{"formula": "H at an interstitial site in a-InGaZnO4", "case": "charge state +1, H forms a hydroxyl on an O with three In neighbours (2.15, 2.25, 2.51 Å), nearest other O 1.83 Å from H", "xc": "r²SCAN", "remark": "a learned potential made the glass; this method's wavenumbers just missed their lab check", "O-H stretching mode frequency (harmonic) [cm-1]": 3241, "O-H bond length [Å]": 0.991, "net atomic charge of H from Bader analysis [e]": 0.61}